First-principles data

NaSbSe2 in No. 15 (carriers: both) was studied in HSE06 hybrid DFT, where its minimum eigenvalue of the electron effective mass tensor at the HSE06 level equals 0.20 m_e, its assured m*_DOS,e (HSE06) equals 1.27 m_e, its HSE06 conduction-band complexity factor equals 8.5, its assured n-type complexity factor calculated with the HSE06 hybrid functional equals 8.5, its minimum same-k energy spacing from the lowest conduction band to the next near the conduction band minimum in HSE06 equals 0.00 eV and its smallest vertical energy difference, up to 5 eV, between the electron band and the next band near the conduction band edge in HSE06 equals 0.00 eV.